[SevenNet-l3i5 (machine-learned potential)] half-Heusler ScNiSb [F-43m], neutral Sb interstitial, 24-atom cell, from the pure elements: defect formation energy = 4.04 eV
[PBE] BeMg2S2Se [P3m1, no. 156], Se_S (q = 0) center (next to 3 Be and 1 Mg), 24-atom cell, from the pure elements: defect formation energy = 0.11 eV
[rev-vdW-DF2] 1T-TiS2 [P-3m1], neutral N interstitial, under +1% of biaxial strain in the (0001) plane, 27-atom cell, Ti-rich: defect formation energy = 1.40 eV
[SevenNet-0 (machine-learned potential)] KBe2BO3F2 [R32], neutral K vacancy, 36-atom cell, from the pure elements: defect formation energy = 4.64 eV